Computed values

harmonic transition-state theory on rev-vdW-DF2 run on elementary step CH3N* + * → CH2N* + H* on Mo3Si(110) with Si termination (remark: this method missed its lab check on barriers) finished: log10 of the forward rate constant in s⁻¹ (200 °C) = 4.5, log10 of the forward rate constant in s⁻¹ (300 °C) = 5.9, log10 of the forward rate constant in s⁻¹ (400 °C) = 6.9, log10 of the backward rate constant in s⁻¹ (300 °C, per site at unit coverages) = 10.1
r2SCAN+rVV10 run on dicobalt hexacarbonyl tert-butylacetylene adsorbed on 4H-SiC(0001), with one H on each top Si atom, coverage 0.64 per nm², intact (remark: not checked against measurements) finished: adsorption energy (negative if bound) = -0.60 eV
B2GP-PLYP-D3(BJ)//ωB97X-D3(BJ) run on unimolecular gas-phase decomposition of FeF(CO)4 to FeF(CO)3 + CO (remark: not checked against measurements; a ground state's spin is unsure; spin-contaminated) finished: bond dissociation energy at 0 K = 1.51 eV
transition-state theory on rev-vdW-DF2//r2SCAN+rVV10 run on CH3-terminated Si(111) (one CH3 per top-layer Si), etch step (*Si)3Si(CH3) + HF(g) + H2O(g) → (*Si)2SiF(CH3) + *SiH + H2O(g) (HF breaking the Si-Si back bond, with H2O as the proton's relay), 1.15 nm² cell (remark: r2SCAN+rVV10 missed its lab check on barriers) finished: log10 of the rate constant of crossing the barrier in s⁻¹ (from the adsorbed state, 25 °C) = -38.3, log10 of the rate constant of crossing the barrier in s⁻¹ (from the adsorbed state, 250 °C) = -17.8, log10 of the rate constant of crossing the barrier in s⁻¹ (from the adsorbed state, 600 °C) = -7.0
r2SCAN+rVV10 run on methylated a-SiO2 representing SiOCH, with surface densities of 2.8 nm⁻² for Si-CH3 and 1.4 nm⁻² for OH, reaction Si(nBu)(OH)3 → C4H11O3Si* + H* (by O-H scission, opening one of the surface's Si-O bonds; Si(nBu)(OH)3 = butyltrihydroxysilane), 1.45 nm² cell (remark: one patch of a glass that a learned potential made; the slab may have a lower form) finished: Bader charge of the reacting Si atom at the transition state = 3.36 e, Bader charge of the reacting H atom at the transition state = 0.64 e
rev-vdW-DF2//r2SCAN+rVV10 run on non-crystalline Si3N4 with 4.3 surface NH2 and 4.3 surface NH per square nanometer, reaction C2H3O2* + H* → CH4 + CO2* at a full inhibitor layer of acetic acid (bound by AcOH + NH2* → C2H3O2* + NH3; 4.3 per nm²), 1.16 nm² cell (remark: r2SCAN+rVV10 missed its lab check on layers' densities and losses; its edge-sharing tetrahedra may be unusually reactive; one patch of a glass that a learned potential made; the slab has a lower form) finished: activation barrier = 3.59 eV, reaction energy (to the adsorbed products) = 0.24 eV, reaction energy (to the separated products) = 0.34 eV, desorption energy of the gaseous product = 0.10 eV
HSE06 (partly with r2SCAN force constants) + T-matrix and Boltzmann transport run on α-Al2O3, substitutional Ge impurity at the Al site, charge -1, no free-carrier scattering, 1e20 defects/cm³, averaged over directions (remark: the same calculation in r2SCAN missed its lab check on dopants that give free carriers) finished: lattice thermal conductivity at 300 K (with only the defect's mass change) = 32.4 W/(m K)
RPBE//rev-vdW-DF2 run on the reaction Ti(CH3NCH2)* → Ti* + CH3NCH2* on Al-terminated γ-TiAl(110) (remark: this method puts whole depositions too far uphill) finished: reaction energy (each species adsorbed separately) = 1.29 eV
LDA run on SrTiO3–CaZrO3 perovskite superlattice with (111) orientation, 2 and 2 cation planes in turn, stress-free, space group R3, pseudocubic axes a ≤ b ≤ c (remark: not checked against measurements) finished: lattice constant a = 3.933 Å, lattice constant b = 3.933 Å, lattice constant c = 3.933 Å, volume per formula unit = 60.81 Å³, mean bond angle at the anions that join octahedra = 155.5 degrees, largest deviation of a cell angle from 90° = 0.7 degrees
r2SCAN+rVV10//rev-vdW-DF2 run on SiCl3N(CH3)2 surface species on tetragonal MoSi2(110) with Mo and Si in the outermost layer (remark: the same calculation in rev-vdW-DF2 missed its lab check on binding energies) finished: harmonic free energy of adsorption at 10 Pa (200 °C) = -0.11 eV, harmonic free energy of adsorption at 10 Pa (300 °C) = 0.18 eV, harmonic free energy of adsorption at 10 Pa (400 °C) = 0.46 eV
transition-state theory on optB88-vdW//r2SCAN+rVV10 run on bare Cu(110) surface, reaction [C4H9S]* + Hf(NMe2)4 → NMe2* + [C4H9S]Hf(NMe2)3 (Hf(NMe2)4 = tetrakis(dimethylamido)hafnium) at a full inhibitor layer of butanethiol (bound by BuSH → C4H9S* + ½ H2; 5.6 per nm²), less one molecule per cell,, 1.08 nm² cell, gas at 10 Pa (remark: not checked against measurements; a higher saddle may lie on the way; a surface atom is drawn up, over an unknown barrier; an inhibitor lifts off the surface, over an unknown barrier; from a constrained structure, not a true saddle; the true top may be higher; with estimated vibrations) finished: log10 of the net rate per site in s⁻¹, ignoring competing reactions (150 °C) = -20.4, log10 of the net rate per site in s⁻¹, ignoring competing reactions (250 °C) = -17.5, log10 of the net rate per site in s⁻¹, ignoring competing reactions (350 °C) = -15.6
r2SCAN run on amorphous InGaZnO4, O atom (bonded to 2 Ga and 2 Zn; to 2 Ga and 1 Zn without the defect; 3.35 Å from the defect) at interstitial H (charge -1; as a hydroxyl; nearest metals Ga at 2.4 Å, Ga at 2.4 Å, Zn at 2.6 Å, Zn at 3.1 Å and Zn at 3.1 Å) (remark: such values missed their lab check; a learned potential made the glass; metals trap two of the electrons, and in HSE06 such forms are almost never as stable as charge +1; includes a lasting rearrangement of the glass) finished: quadrupole coupling C_Q of ¹⁷O = -3.41 MHz, field-gradient asymmetry η = 0.60
r2SCAN + spin-orbit coupling run on Cu2Sb2Sr [P4/nmm, No. 129], r2SCAN structure finished: product ρλ of resistivity and mean free path (constant mean free path, along a) = 14.9 ×10⁻¹⁶ Ω m², product ρλ of resistivity and mean free path (constant mean free path, along c) = 67.0 ×10⁻¹⁶ Ω m², product ρλ of resistivity and mean free path (constant mean free path, from the conductivity's mean over directions) = 20.2 ×10⁻¹⁶ Ω m²
r2SCAN+rVV10 run on hydroxylated rutile SnO2(110) with 4.7 terminal and 4.7 bridging OH groups per nm², reaction O-H* + HfCl4 → O-HfCl3* + HCl (first ligand exchange), 1.29 nm² cell (remark: this method missed its lab check on barriers; a higher saddle may lie on the way; a more strongly bound state lies off this path; sensitive to the slab's thickness) finished: activation barrier (from the adsorbed state) = 0.73 eV, overall barrier (largest rise from any state to a later one, desorption included) = 0.99 eV
PBEsol + Landauer transport run on Σ7 (111) twist grain boundary in rock-salt TiN (remark: the same calculation in r2SCAN missed its lab check on pure metals' clean boundaries) finished: specific resistance = 0.901 fΩ m², mean electron reflection probability = 54.3 %, Landauer conductance per area = 0.6033 ×10¹⁵ S/m²
PBEsol ΔSCF on r2SCAN+rVV10 geometries run on bare Ge(100), with buckled dimers (p(2×2)), surface Ge atom (bonded to 3 Ge, and to Al of the adsorbate; 0.2 Å below the adsorbate-free surface's top heavy atom; one of 2 alike) beside reacted AlMe2Cl (split into CH3AlCl (on Ge) and CH3 (on Ge)), coverage 0.78 per nm² (remark: its lab check passed, but had no case like this; a 3p hole stands in for the 3d one; other products may be lower) finished: core-level Ge 3d5/2 binding energy (from the vacuum level of the adsorbate-free surface, calibrated to one measured line) = 33.33 eV, core-level Ge 3d5/2 binding-energy shift (relative to the substrate's own line) = -0.49 eV
harmonic transition-state theory on rev-vdW-DF2 run on cyclo[CCHCH(O)CHCHCH]* + O* → cyclo[CCCH(O)CHCHCH]* + OH* on Ru(10-15) (remark: this method missed its lab check on barriers) finished: log10 of the forward rate constant in s⁻¹ (200 °C, per site at unit coverages) = 1.3, log10 of the forward rate constant in s⁻¹ (300 °C, per site at unit coverages) = 3.5, log10 of the forward rate constant in s⁻¹ (400 °C, per site at unit coverages) = 5.0, log10 of the backward rate constant in s⁻¹ (300 °C, per site at unit coverages) = 2.3
HSE06 on r2SCAN geometries run on amorphous In-Ga-Zn oxide (In:Ga:Zn = 1:1:2), O vacancy (charge +1; the missing O was bonded to 2 Ga and 1 Zn; nearest metals Ga at 1.9 Å, Zn at 2.6 Å, Ga at 2.9 Å, Zn at 3.1 Å and Zn at 3.2 Å) (remark: not checked against measurements; a learned potential made the glass; this form is never the stable one in HSE06) finished: standard deviation of the whole ESR pattern from In, Ga and H hyperfine splittings = 83.4 mT, standard deviation of the whole ESR pattern from In, Ga and H hyperfine splittings (without the nucleus that adds most) = 6.9 mT, participation ratio of the spin (as a share of a cell of about 160 atoms) = 0.027
r2SCAN+rVV10 run on SiMe3(OMe) adsorbed on bare Mo(110), coverage 0.89 per nm², intact finished: shortest bond from adsorbate O to surface Mo = 2.33 Å, largest change in Si-O bond length on adsorption = 0.054 Å, largest change in C-O bond length on adsorption = 0.023 Å, largest change in C-H bond length on adsorption = 0.019 Å
LAK on r2SCAN geometries run on amorphous phase of In-Ga-Zn-O with 3:1:2 cation stoichiometry, In atom (bonded to 5 O at 2.04 to 2.23 Å), defect-free, quenched sample 7 (remark: such values missed their lab check, which had only other elements; a learned potential made the glass) finished: quadrupole coupling C_Q of ¹¹⁵In = 244 MHz
DD-RSH-CAM run on 2H-Se2W, substitutional Pb impurity at the W site (remark: spin-orbit coupling matters here, and is left out; a charge may not be stable) finished: transition level above valence band (+1/0) = 0.04 eV, transition level below conduction band (+1/0) = 1.47 eV
r2SCAN run on P substituting for Sc at the Σ3 (112)[1-10] symmetric tilt grain boundary in L12 Al3Sc, one solute atom per 1.64 nm² (remark: not checked against measurements; the solute relaxes over 1 Å off that site) finished: segregation energy from a substitutional site in bulk Al3Sc (negative if bound) (most stable site) = -2.06 eV
PBE0-D3(BJ)/SMD//B3LYP-D4 run on reaction of the HF2⁻ anion with YF2(H2O)–OY(OH)2(H2O) (model compound for Y2O3) that cleaves the Y–O linkage in water, 3 further explicit waters, etchant at 1 mol/L, a path on which the metal first binds the new group (remark: this method missed its lab check; the change with temperature is unreliable; rough, as its top isn't a saddle; the metal has fewer neighbors than in many solids, so may react far more easily than its film; the metal may hold too few waters; ωB97M-V's barriers on metals are below measured ones; forms with a further bridge, which can be much lower, were left out) finished: log10 of the Eyring rate per bond in s⁻¹ (80 °C, 1 mol/L of etchant) = 8.2
harmonic transition-state theory on r2SCAN+rVV10//rev-vdW-DF2 run on the reaction SiH2Cl2* → SiHCl2* + H* on Si-terminated IrSi(011) (axes b < a < c) (remark: the same calculation in rev-vdW-DF2 missed its lab check on barriers) finished: log10 of the forward rate constant in s⁻¹ (200 °C) = 12.3, log10 of the forward rate constant in s⁻¹ (300 °C) = 12.2, log10 of the forward rate constant in s⁻¹ (400 °C) = 12.2, log10 of the backward rate constant in s⁻¹ (300 °C, per site at unit coverages) = -4.5, log10 of the reaction probability per collision from the gas (300 °C) = -0.1